First-principles data

When the reaction Ru(PhEt)(Et-chd) → Ru(PhEt)* + Et-chd* (Ru(PhEt)(Et-chd) = (1-ethyl-1,4-cyclohexadiene)(ethylbenzene)ruthenium) at a full inhibitor layer of (dimethylamino)trimethylsilane (bound by SiMe3(NMe2) → SiC5H14N* + ½ H2; 1.9 per nm²) on bare Ru(0001) surface (lateral cell area 1.57 nm², under 10 Pa of gas) is calculated with transition-state theory on r²SCAN+rVV10 (remark: not checked against measurements; from a constrained structure, not a true saddle; the inhibitors move aside, over an unknown barrier; with estimated vibrations), the Arrhenius activation energy at 250 °C, relative to the adsorbed state is 2.24 eV, the log10 of the pre-exponential factor for the reaction from the adsorbed state in s⁻¹ at 250 °C is 15.0, the lg(k/s⁻¹) for the reaction starting from the adsorbed state, 250 °C is -6.6 and the log10 of the reaction probability per surface collision at 250 °C is -23.5.